Computed values

Within PBEsol, TiTaSiGe (Pmmm) (-1.5% biaxial strain in the (001) plane) is found to have a mean atomic volume of 15.3 Å3/atom.
CdSnCu2Se4 (C2) was studied in revPBE, where its near-Fermi-level density of states (DOS, window half-width ≈ 0.4 eV) equals 0.466 states/eV per atom.
Hf1 O1 S3 Zr1 (No. 71) (ordered, space group Imm2, 57% unlike pairs) was studied in MACE-MPA-0 (machine-learned potential), where its E_f equals -1.81 eV/atom.
Within SCAN, Ge2 Ni1 Pt1 (No. 26) (under biaxial strain of +2.4% in the (001) plane) is found to have a near-Fermi-level density of states (DOS, window half-width ≈ 0.2 eV) of 0.316 states/eV per atom.
Within PBE+U, Mn2Cr3FeO8 (R-3m) is found to have a magnetic moment per atom of 0.29 μB/atom. Measurements on MnFe0.5Cr1.5O4 (alloy, Fd-3m) find a saturation moment per atom of 0.11 μB.
Within PBEsol, Ag1 Co1 Cu1 Sn1 (No. 216) (P = 10 GPa) is found to have a mean atomic volume of 13.8 Å3/atom.
Within r²SCAN+rVV10, Al1 As1 B1 Sb1 (No. 160) is found to have a near-Fermi-level density of states (DOS, window half-width ≈ 0.2 eV) of 0.285 states/eV per atom.
Al3 As1 P1 Sb1 (No. 156) (under uniaxial strain of +1% in the [11-20] direction) was studied in PET-OMAD-S+D3(BJ) (machine-learned potential), where its mean atomic volume equals 23.3 Å3/atom.
Bi1 O6 Sr2 Ta1 (No. 38) was studied in PBEsol, where its mean atomic volume equals 16.6 Å3/atom.
ordered Cd0.8Hg0.2Se (No. 8) was studied in vdW-DF-C09, where its harmonic average of the effective mass of holes over crystal directions equals 0.090 m_0.
CsCl-type TaMo was studied in PET-MAD-S 1.6 (machine-learned potential), where its Voigt–Reuss–Hill shear modulus equals 76.37 GPa, its aggregate Young's modulus Y (VRH) equals 201.1 GPa, its C11 equals 310.4 GPa, its C12 equals 119.2 GPa, its C44 equals 65.70 GPa and its polycrystalline Poisson's ratio ν (Hill average) equals 0.317.
Within PET-MAD-S 1.6 (machine-learned potential), Ti3P2S3 (P-62m) (-1.5% biaxial strain in the (0001) plane) is found to have a strain energy of 8.819 meV/atom and an average in-plane normal stress (+ tensile, − compressive) of -5.691 GPa.
Within PBE, Si1 Sn5 (No. 156) is found to have a mean atomic volume of 34.2 Å3/atom.
Within PBEsol, Li2BiPF12 (P-1) is found to have a K0 of 22 GPa.
Within PET-MAD-S 1.6 (machine-learned potential), hcp Ir (No. 194) is found to have a lowest optical-branch frequency at the BZ center (negative for an imaginary mode) of 100.9 cm⁻¹.
Within r²SCAN+rVV10, As2 B3 In2 N3 (No. 160) (P = 1.5 GPa) is found to have a cell parameter a of 2.997 Å, a lattice parameter c of 48.79 Å, a crystal density of 5.957 g cm⁻³, a nearest-neighbor distance averaged over all atoms of 1.814 Å, a shortest bond length from B to its first coordination sphere of 1.497 Å and a largest B–ligand distance in the first coordination shell of 1.810 Å.
Within r2SCAN, Al2 C4 Ta1 Ti5 (No. 156) (under biaxial strain of +2.4% in the (0001) plane) is found to have a mean atomic volume of 13.2 Å3/atom.
Within rev-vdW-DF2, C3 Ge1 Si3 Sn1 (No. 156) (under biaxial strain of +1% in the (0001) plane) is found to have a cell parameter a of 3.250 Å, a lattice parameter c of 25.36 Å, a crystal density of 4.462 g cm⁻³, a nearest-neighbor distance averaged over all atoms of 2.007 Å, a shortest bond length from Sn to its first coordination sphere of 2.057 Å and a largest Sn–ligand distance in the first coordination shell of 2.274 Å.
Ba2ZrTiSe6 (Pmm2) (at 6 GPa) was studied in PET-OMat-S (machine-learned potential), where its mean atomic volume equals 25.6 Å3/atom.
Br6 Cs5 Rb1 (No. 10) was studied in PBE (remark: without LO-TO splitting), where its highest optical phonon frequency at Γ equals 88 cm⁻¹.
Cd3 Hg1 Te6 Zn2 (No. 156) (P = 4.5 GPa) was studied in PBEsol, where its conduction-band effective mass equals 0.05 m_0.
Within PET-OMAD-S (machine-learned potential), Hg3 Mg1 S2 Te2 (No. 156) is found to have a Voigt–Reuss–Hill shear modulus of 13.50 GPa, an aggregate Young's modulus Y (VRH) of 36.96 GPa, a C11 of 63.49 GPa, a C12 of 39.65 GPa, a C13 of 34.52 GPa and a C33 of 77.52 GPa.
Co1 Mn1 Pb2 Y2 (No. 115) was studied in PBEsol, where its crystal density equals 8.809 g cm⁻³, its nearest-neighbor distance averaged over all atoms equals 2.818 Å, its cell parameter a equals 4.398 Å, its lattice parameter c equals 6.882 Å and its ⟨d⟩ from the Y site to its 10 NNs equals 3.134 Å.
Within PBE, Fe2CoNiB4 (Pm) is found to have a magnetic moment per atom of 0.12 μB/atom.